First-principles data

We ran r2SCAN molecular dynamics on the recoil ejection of Hf from the surface of initially bare monoclinic HfO2(-111), then modified (O replaced by 2 Cl: 3.1 per nm²) (kick along the outward normal to the Hf atom, which has 5 Hf-O and 1 Hf-Cl bonds to the surface and lies 2.63 Å below the highest atom, 1.31 nm² cell at 0 K, one trajectory after a recoil of 22.56 eV, the departing fragment being the kicked atoms with any ligands that hung on them, less any that have broken away) (remark: may be off, as the trajectory didn't conserve energy well) and found that its upward displacement of the departing fragment at t = 109.86 fs is 3.54 Å, its upward displacement of the departing fragment at t = 137.34 fs is 4.00 Å, its upward displacement of the departing fragment at t = 183.61 fs is 4.50 Å, its upward displacement of the departing fragment at t = 259.21 fs is 5.00 Å, its upward displacement of the departing fragment at t = 321.28 fs is 5.52 Å and its upward displacement of the departing fragment at t = 391.73 fs is 6.01 Å.